Computed values

* BaSr₂Zn₄ [Immm]: N12 (remark: doubtful: it includes the strain energy of another functional's geometry) E_f -0.05 eV/atom